Simulation summary

We ran rev-vdW-DF2 on SiH2I2 adsorbed on Si-terminated PtSi(011) (axes b < a < c) precovered with 6.3 I per nm² (slab area 1.58 × 10⁻¹⁴ cm² per cell) (remark: this method missed its lab check on clean surfaces; the surface itself rearranges; it binds differently on the clean surface) and found that its change in E_ads with respect to the pristine surface (positive = less strongly bound) is 0.15 eV. We ran harmonic transition-state theory on RPBE//rev-vdW-DF2 on bond scission in SiH3N(CH3)2* to give N(CH3)2* and SiH3* on Si-terminated Mo3Si(110) with a pre-existing I adlayer of 5.9 atoms per nm² (slab area 1.35 × 10⁻¹⁴ cm² per cell) (remark: the layer rearranges into a higher form than its reference, and a lower one may exist; may be too fast, as any rise to the separated fragments isn't counted) and found that its log10 of the probability of reaction per impinging gas molecule at 300 °C, provided the layer does not block it is -39.4. We ran r2SCAN+rVV10 on the reaction O-H* + InMe3 → O-InMe2* + CH4 (first ligand exchange) on chlorinated α-Al2O3(0001) (5.1 nm⁻² terminal Cl, 5.1 nm⁻² bridging OH) (simulation box cross-sectional area: 1.37 nm2) and found that its In–O interatomic distance for the new bond in the product structure is 2.54 Å. When an O atom (bonded to 3 Ga at 1.83 to 1.99 Å) in amorphous In-Ga oxide (In:Ga = 1:5) (defect-free, quenched sample 7) is calculated with LAK on r2SCAN geometries (remark: such values missed their lab check; a learned potential made the glass; the sign means little, as η is near 1), the electric quadrupole coupling constant C_Q of the O-17 nucleus is -4.69 MHz. When a Ga atom (bonded to 4 O; 2.39 Å from the defect) at interstitial H (charge -1; as H on metal; nearest metals Zn at 1.6 Å, Ga at 1.8 Å, Ga at 2.4 Å, Ga at 2.8 Å and Ga at 2.9 Å) in amorphous In-Ga-Zn oxide (In:Ga:Zn = 1:4:1) is calculated with r2SCAN (remark: such values missed their lab check; a learned potential made the glass; usually not the lowest form at this charge; includes a lasting rearrangement of the glass), the ⁷¹Ga NMR quadrupolar coupling parameter C_Q is -6.6 MHz and the EFG asymmetry parameter η is 0.74. When the band of the antisymmetric C-H stretch of CH2 bonded to O and Ru (one mode per cell) at the reacting site after the step OMe* → H2C=O* + H* (earlier: OMe is adsorbed alone) on bare Ru(0001) (1.0 nm² cell) is calculated with PBEsol (remark: not checked against measurements; the product may have lower forms), the integrated IR absorption intensity per cell, polarised along the surface normal is 0.0 km/mol. When a Mo_Al center in Al3 Ru2 (I4/mmm) (lowest-energy inequivalent site) is calculated with PBEsol on r2SCAN geometries (remark: not checked against measurements), the solution energy of Mo relative to bulk Mo and bulk Al is 1.17 eV. We ran r2SCAN on N1 Ta1 (P-6m2) (WC structure, under uniaxial compressive stress along [0001]) (remark: past the first instability in r2SCAN) and found that its [2-1-10] lateral strain at a longitudinal compressive strain of 20% is 5.3 %. We ran rev-vdW-DF2 on AlH(CH3) adsorbed on Al-terminated RuAl(100) precovered with 1.9 tmm per nm² (1.07 nm² cell, tmm: trimethylenemethane) (remark: this method missed its lab check on clean surfaces) and found that its reaction energy for formation from Al(s) and CH4(g) is 0.14 eV and its change in E_ads with respect to the pristine surface (positive = less strongly bound) is -0.06 eV. When gaseous TaF5(NCMe) (name: (acetonitrile)pentafluorotantalum) is calculated with G0W0@ωB97X-D3(BJ)//ωB97X-D3(BJ) (remark: not checked against measurements), the negative of the energy of occupied level 1 relative to vacuum, counted from the highest, degenerate levels grouped is 13.7 eV, the negative of the energy of occupied level 2 relative to vacuum, counted from the highest, degenerate levels grouped is 14.1 eV, the negative of the energy of occupied level 3 relative to vacuum, counted from the highest, degenerate levels grouped is 14.4 eV, the negative of the energy of occupied level 4 relative to vacuum, counted from the highest, degenerate levels grouped is 14.7 eV, the negative of the energy of occupied level 5 relative to vacuum, counted from the highest, degenerate levels grouped is 15.1 eV and the negative of the energy of occupied level 6 relative to vacuum, counted from the highest, degenerate levels grouped is 15.9 eV. We ran rev-vdW-DF2 on the reaction Nb(CH3)3Cl2* → Nb(CH2)(CH3)2Cl2* + H* on Si-terminated NbSi2(10-12) precovered with 6.5 CH3 per nm² (slab area 1.53 × 10⁻¹⁴ cm² per cell) (remark: the barrier may be far too high, as the path may not begin at the reactant's lowest pose; the saddle has no imaginary mode on a rigid slab; the surface itself rearranges; the layer rearranges into a higher form than its reference, and a lower one may exist; may include a further rebuilding of the surface) and found that its C–H distance in the transition state, breaking bond is 1.91 Å, its net Bader charge of the adsorbate at the transition state is -1.80 e and its ZPE difference between transition state and initial state is -0.01 eV. When a Cl atom (in Cl3Ti; bonded to Ti; one of 2 alike) of the adsorbed product of the step O-H* + TiCl4 → O-TiCl3* + HCl on hydroxylated rutile SnO2(110), with 4.7 terminal OH and 4.7 bridging OH per nm² (coverage 0.78 per nm²) is calculated with r2SCAN+rVV10 (remark: the product may have lower forms), the d(Cl–Ti) is 2.24 Å and the height above the topmost non-hydrogen atom of the adsorbate-free surface is 3.0 Å. We ran harmonic transition-state theory on RPBE//rev-vdW-DF2 on oxygen loss from adsorbed CH3C(O)CHC(CH2)O (CH3C(O)CHC(CH2)O* → CH3CCHC(CH2)O* + O*) on the Ni/Si-terminated NiSi(010) slab with bulk axes b < a < c and found that its log10 of the forward rate coefficient in s⁻¹ at 200 °C is -2.1, its log10 of the forward rate coefficient in s⁻¹ at 300 °C is 0.5, its log10 of the forward rate coefficient in s⁻¹ at 400 °C is 2.4 and its log10(k_rev/s⁻¹) at 300 °C, per site at unit coverages is -6.2. We ran PBE0-D3(BJ) on r2SCAN+rVV10 geometries on the reaction Si-C + H2S → Si-SH + H-C of one molecule with one Si-C bond in H-free amorphous silicon oxycarbide with 9 at.% C (Si42C10O64 model) (one typical bond, r(Si–C) = 1.89 Å, CN(attacked Si) = 2 O + 2 C, CN(leaving C) = 4 Si, θ at C = 82°, 112°, 120° relative to the bond) (remark: the same calculation in r2SCAN+rVV10 missed its lab check on reaction energies; the glass is a bond-switching model) and found that its energy change on reaction, starting from the free gas and the gas-free glass (negative when favoured) is 1.43 eV. When C atoms randomly occupying interstitial sites in Al3 Zr1 (I4/mmm) (D0_23 structure, 5.8 defects per 100 lattice sites, static lattice, orientationally averaged) is calculated with PBEsol + Kubo-Greenwood (remark: not checked against measurements), the ρ_0 is 43.0 μΩ cm and the residual resistivity per unit defect concentration is 7.5 μΩ cm per % of sites. When the Ir(211) step surface with an atomic O adlayer (O coverage of 5.5 atoms/nm²) is calculated with r2SCAN+rVV10 on rescaled rev-vdW-DF2 geometries (remark: the same calculation in rev-vdW-DF2 missed its lab check on pure metals), the average adsorption energy per O atom relative to H2O(g) − H2(g), negative if exothermic is 0.34 eV.